Computed values

Task: estimate the r²SCAN ΔSCF on r²SCAN+rVV10 geometries result for a C atom (in C4H10O2Si; bonded to 2 H, O and C; one of 2 alike) of the adsorbed product of the step O-H* + O-Si(OEt)3* → (O)2Si(OEt)2* + EtOH (earlier: Si(OEt)4 binds at O-H and loses OEt as EtOH) on hydroxylated α-Al2O3(0001) surface with 15.3 bridging OH groups per nm² (coverage 0.73 per nm²) (remark: its lab check passed, but had no case like this; the product may have lower forms).
Answer: core-level C 1s binding energy (from the vacuum level of the adsorbate-free surface, calibrated to one measured line) 291.14 eV

Task: estimate the HSE06 ΔSCF on r²SCAN+rVV10 geometries result for a C atom (in C6H6N; bonded to H and 2 C; one of 5 alike) of the adsorbed product of the step OH* + aniline → NHPh* + H2O on hydroxyl-covered hexagonal La2O3(0001) bearing 10.0 OH groups per square nanometer (coverage 0.83 per nm²) (remark: its lab check passed, but had no case like this; one of several forms of this termination; the surface is metastable, as it has a lower form; the product may have lower forms; a little less sure, as it converged slowly).
Answer: core-level C 1s binding energy (from the vacuum level of the adsorbate-free surface, calibrated to one measured line) 287.99 eV